DFT results

- trigonal InO$_3$Si (space group P-31m): mBEEF hole mass (harmonic mean over directions) 0.576 m_e
- rhombohedral AsCsPb (space group R3m): r2SCAN+rVV10 hole mass (harmonic mean over directions) 0.377 m_e
- trigonal CsKNa$_2$Te$_2$ (space group P-3m1): PBEsol hole mass (harmonic mean over directions) 0.605 m_e, shear modulus (Hill average) 10.69 GPa, Young's modulus (Hill average) 26.14 GPa, elastic constant C11 36.99 GPa, elastic constant C12 10.94 GPa
- Rb6TaNbSe6Te2 (space group Cm): LDA hole mass (harmonic mean over directions) 1.216 m_e
- orthorhombic O$_3$Sr (space group Aea2): LDA hole mass (harmonic mean over directions) 2.040 m_e
- monoclinic Ba$_2$O$_6$SrZn$_3$ (space group C2): r²SCAN hole mass (harmonic mean over directions) 2.250 m_e, shear modulus (Hill average) 35.93 GPa, Young's modulus (Hill average) 95.68 GPa, energy of mixing from BaZnO2 and SrZnO2 in the P3121 structure 1.793 meV/atom, Poisson's ratio (Hill average) 0.332, longitudinal speed of sound in a polycrystal 5.051 km/s
- K4LiAg3Se4 (space group I-42m): PBEsol (remark: doubtful) hole mass (harmonic mean over directions) 0.409 m_e
- tetragonal GeIn$_2$S (space group I-42d): TASK hole mass (harmonic mean over directions) 0.199 m_e